Calculated properties

The (10-10) surface plane of TbMn₆Sn₆ (P6/mmm) (outermost layer TbMn₂Sn₂, subsurface 2 Sn) was studied in r2SCAN meta-GGA, where its WF equals 3.74 eV.
Mn diffusing interstitially in ordered zinc-blende Si₀.₅Ge₀.₅ (neutral, unpaired electrons: 3) was studied in HSE06 hybrid DFT, where its activation energy for 3D migration equals 0.60 eV.
An interstitial H atom in AgIn(SO₄)₂ (C2/m) (in the growth that favours it most) was studied in r2SCAN with HSE06 band edges, where its ΔEf(q = +1) with the Fermi energy at the VBM equals -0.89 eV and its ΔEf(q = -1) with the Fermi energy at the VBM equals 5.12 eV.
Sn at the Sb position in Na₂AuSb (Cmcm) (in the growth that favours it most) was studied in r2SCAN+rVV10 with HSE06 band edges, where its defect formation enthalpy with the Fermi energy at midgap equals 0.68 eV.
Within r2SCAN with HSE06 band edges, Pr at the Ca position in brownmillerite-type dicalcium aluminate (in the growth that favours it most) is found to have a defect formation enthalpy with the Fermi energy at midgap of -0.41 eV.
A vacant S site neighboring a vacant Mo site in molybdenite (molybdenum disulphide) (P6₃/mmc) was studied in HSE06 hybrid DFT (remark: a lower state of v_Mo–v_S(-1) may be missing), where its pairing energy (positive means attraction) for EF at midgap equals 2.24 eV.
Within HSE06 hybrid DFT, Zr at the La position in SrLaMgTaO₆ (Pc) is found to have a (+/-) charge transition level above the VBM of 4.94 eV and a (+/-) charge transition level below the CBM of 0.86 eV.
A vacant Cd site in ordered Hg₀.₂₅Cd₀.₇₅Se (Pmn2₁) (site 4b at 0.25 0.67 0.0, in the growth that favours it most) was studied in r2SCAN+rVV10 with HSE06 band edges, where its defect formation enthalpy with the Fermi energy at midgap equals 1.65 eV.